DFT results

With DFT-HSE06, we obtain for the In(Bi) defect in Bi₂AuY in P4/mmm (1/16 substitution) a density of states within about 0.4 eV of the Fermi level of 0.392 states/eV per atom.

Calculations on the B(N) defect (next to 3 Hf and 3 Zr) in NbZrHfN₂ in R3m (dopant: B, 25%) with SG4 yield a density of states within about 0.4 eV of the Fermi level of 0.486 states/eV per atom.